r²SCAN predicts that a (101) slab of AcPdSi (I41md) has a γ_surf of 1.20 J/m2. r²SCAN gives a (11-20) slab of CoAl3O6 (R3) (NSP calculation) (remark: may be polar) a γ_surf of 2.35 J/m2. r²SCAN+rVV10 predicts that a (221) slab of L12 ScPt3 (Pm-3m) has a γ_surf of 2.52 J/m2. r²SCAN+rVV10 predicts that a (111) slab of PaIn3 (Pm-3m) has a γ_surf of 1.14 J/m2. r²SCAN+rVV10 predicts that a (11-20) slab of Na3TaBr2F6 (P-3) has a γ_surf of 0.24 J/m2. GGA-PBE gives a (100) slab of Ac3Sn (Pm-3m) a γ_surf of 0.65 J/m2. r²SCAN+rVV10 gives a (10-11) slab of Yb2Th3 (P-3m1) a γ_surf of 1.13 J/m2. GGA-PBE gives the (11-21) surface of KAu5 (P6/mmm) a γ_surf of 0.61 J/m2. r²SCAN predicts that a (131) slab of PrNiH3 (Cmcm) has a γ_surf of 0.91 J/m2. r²SCAN+rVV10 gives the (103) surface of Sr2Ti2As2H3 (I4/mmm) a γ_surf of 1.20 J/m2. GGA-PBE gives a (10-14) slab of La2PTe (R-3m) a γ_surf of 0.52 J/m2. r²SCAN gives the (100) surface of Zn4P6N12S (I-43m) a γ_surf of 2.15 J/m2. r²SCAN predicts that a (001) slab of LaCo2B2 (I4/mmm) (different surface termination, without spin polarization) has a γ_surf of 1.74 J/m2. GGA-PBE predicts that a (0001) slab of KTa2Se4 (P-6m2) has a γ_surf of 0.27 J/m2. GGA-PBE gives the (221) surface of CaIr (Pm-3m) a γ_surf of 0.32 J/m2. r²SCAN predicts that a (001) slab of CsIr2Sn2 (I4/mmm) has a γ_surf of 0.29 J/m2. r²SCAN+rVV10 gives a (110) slab of YReB2 (Pnma) a γ_surf of 2.66 J/m2. r²SCAN+rVV10 predicts that the (010) surface of GeIrS (Pca21) has a γ_surf of 1.08 J/m2. optB86b-vdW predicts that the (100) surface of TlPb2O2Cl3 (C2/m) has a γ_surf of 0.41 J/m2. r²SCAN gives a (01-15) slab of YWN3 (R3c) a γ_surf of 1.60 J/m2. r²SCAN+rVV10 gives the (100) surface of Li2BaI4 (P4/nbm) a γ_surf of 0.23 J/m2. r²SCAN+rVV10 predicts that a (101) slab of ThPtAlGe2 (I4mm) has a γ_surf of 1.42 J/m2. r²SCAN+rVV10 predicts that a (111) slab of Li5Pd8Pb3 (Pm-3m) has a γ_surf of 1.21 J/m2. r²SCAN+rVV10 predicts that a (110) slab of B2 LiAl has a γ_surf of 0.70 J/m2.